First-principles data

[r2SCAN meta-GGA] BaAlSi (space group P-6m2, no. 187) (remark: without LO-TO splitting): highest optical phonon frequency at Γ = 417 cm^-1
[MACE-MPA-0 (machine-learned potential)] InNaO (space group P4/mmm, no. 123): shear modulus (VRH average) = 37.90 GPa, Young's modulus (Voigt–Reuss–Hill average) = 94.29 GPa, maximum zone-centre vibrational frequency of the computational cell = 375.7 cm^-1, Poisson's ratio (Hill) = 0.244, polycrystalline P-wave velocity = 4.691 km/s, transverse elastic wave velocity in the polycrystal = 2.730 km/s